Calculated properties

| crystal | method | remark | reaction enthalpy at 298 K [eV] |
|---|---|---|---|
| molybdenum film growth reaction Mo(PF3)6(g) + 18 CH3CH(CH3)OH(g) → Mo(s) + 18 CH3C(CH3)O(g) + 6 PH3(g) + 18 HF(g) | ωB97M-V with measured sublimation enthalpies | this method missed its lab check | 22.30 |
| the reaction RuO4(g) → Ru(s) + 2 O2(g) | ωB97M(2) with measured sublimation enthalpies | the same calculation in ωB97M-V missed its lab check | 2.53 |